Calculations on CoAsO4 (Pnc2) with mBEEF yield a computed lowest direct bandgap of 1.523 eV.
With PET-OMAD-S (machine-learned potential), we obtain for Au3InSnBi (R3) an E_f of -0.07 eV/atom.
Calculations on Mg2Pb5S5Se2 (#8) (-2% uniaxial deformation along [010]) with r²SCAN yield a cell volume per atom of 24.7 Å3/atom.
Calculations on Mn3FeAl4 (P4/mmm) with PET-OMat-S (machine-learned potential) (remark: doubtful: it relaxed to a cell whose proportions differ from the given one's by over 8%) yield a bulk elastic modulus of 141 GPa.
Calculations on Ag4SiGeS6 (#8) (pressurized to 6 GPa) with GGA-PBEsol yield an effective mass of electrons of 0.24 m_e.
Calculations on Cs2AgCl (Cmcm) with r²SCAN yield a lowest Γ-point phonon frequency excluding acoustic modes (imaginary reported as negative) of 17.11 cm-1.
With GGA-PBEsol, we obtain for YCuSnS3 (P21/m) (-1.5% biaxial strain in the (001) plane) a total energy per atom referenced to zero strain of 2.501 meV atom⁻¹ and an average in-plane normal stress (+ tensile, − compressive) of -1.319 GPa.
Calculations on Ba5SrLa2Zn8 (#139) with PET-MAD-S 1.6 (machine-learned potential) yield an E_f of -0.22 eV/atom.
Calculations on ScAg4Sn (#216) with GGA-PBEsol yield an E_f of -0.13 eV/atom.
With GGA-PBEsol, we obtain for Zn4O3S (I-42m) a direction-averaged hole mass m_h (harmonic mean) of 0.350 m_e.
With rev-vdW-DF2, we obtain for Hf2SnS4Se2 (#156) (-0.75% (0001) biaxial strain) a cell volume per atom of 23.1 Å3/atom.
Calculations on AlB2 (P6/mmm) (-1% uniaxial strain along [1-100]) with MS1 yield a cell volume per atom of 8.6 Å3/atom.
With PET-OMat-S (machine-learned potential), we obtain for CsSbTe2 (#160) a cell volume per atom of 40.7 Å3/atom.
Calculations on TiMnFe2 (#123) with GGA-PBEsol yield an E_f of -0.19 eV/atom.
Calculations on Sn3Ge2 (Cm) (+2.4% shear strain between [100] and [010]) with HSEsol yield a DOS within ~0.2 eV of E_F of 0.370 states/eV per atom.
With PET-MAD-S 1.6 (machine-learned potential), we obtain for Cu3AlGa2Te6 (#8) (ordering with Cm symmetry, 40% of pairs unlike) an arithmetic mean of the Voigt and Reuss shear moduli of 21.58 GPa, a modulus of elasticity (Hill average) of 56.64 GPa, a highest zone-center phonon frequency of the computed cell of 347.9 cm-1, an energy difference ΔE with respect to the P31m ordered configuration of -9.370 meV atom⁻¹, a VRH Poisson's ratio of 0.312 and a longitudinal wave velocity of the polycrystalline aggregate of 3.750 km s⁻¹.
Calculations on LaTaO4 (Cmc21) (-3% uniaxial strain along [100]) with HSE06 yield a computed lowest direct bandgap of 5.365 eV.
With GGA-PBEsol, we obtain for CoNi3Ge2 (P4mm) (+1.6% biaxial strain in the (001) plane) a DOS within ~0.2 eV of E_F of 0.716 states/eV per atom, a total energy per atom referenced to zero strain of 4.692 meV atom⁻¹ and an average in-plane normal stress (+ tensile, − compressive) of 3.874 GPa.
Calculations on GaAl2P3 (#156) (-1.6% uniaxial deformation along [0001]) with r²SCAN yield a cell volume per atom of 20.2 Å3/atom.
With PBEsol+DMFT, we obtain for rhodium pernitride (#58) a largest screened d-shell local moment in the paramagnetic phase of 0.112 μ_B, a largest instantaneous d-electron local moment of 1.257 μ_B and a quasiparticle mass renormalisation of 1.096.
With G0W0+BSE, we obtain for CdAuF5 (#2) a ground-state direct-exciton binding energy of 4.343 eV, a photon energy of the first optically allowed exciton resonance of 5.564 eV and a 589 nm refractive index with excitonic contributions included of 1.529.
With GGA-PBEsol, we obtain for LaYLu2O6 (#123) an effective mass of electrons of 0.66 m_e.
With r²SCAN, we obtain for Ni3Pd3InSn (#6) (+2% (010) biaxial strain) a cell volume per atom of 14.8 Å3/atom.
With GGA-PBEsol, we obtain for Fe2Pt2PdNi2 (#12) (+1% uniaxial deformation along [001]) an a-axis lattice constant of 8.173 angstrom, a lattice parameter b of 3.717 angstrom, a unit cell dimension c of 5.970 angstrom, a density ρ of 13.46 g/cm^3, a mean nearest-neighbour distance of 2.554 angstrom and a minimum first-shell distance around Pd of 2.593 angstrom.